Calculated properties

1. Al2O3 on 4H-SiC(0001), O vacancy (charge +2; 2.1 Å into the amorphous Al2O3 from the interface at the C face (000-1) of 4H-SiC; nearest its centre are Al at 1.7 Å, O at 1.9 Å and Al at 2.0 Å) in a stack: PBEsol on HSE06 geometries (remark: atoms' shifts narrowly missed their lab check; one small model of the interface; includes a wider rearrangement of the stack) initial-state Al 2p binding-energy shift caused by the defect (one atom 1.7 Å from the defect's centre) 1.39 eV, initial-state O 1s binding-energy shift caused by the defect (one atom 1.9 Å from the defect's centre) 1.36 eV, initial-state Al 2p binding-energy shift caused by the defect (one atom 2.0 Å from the defect's centre) 0.99 eV, initial-state O 1s binding-energy shift caused by the defect (one atom 2.1 Å from the defect's centre) 0.98 eV, initial-state O 1s binding-energy shift caused by the defect (one atom 2.3 Å from the defect's centre) 0.98 eV, initial-state O 1s binding-energy shift caused by the defect (one atom 2.4 Å from the defect's centre) 1.60 eV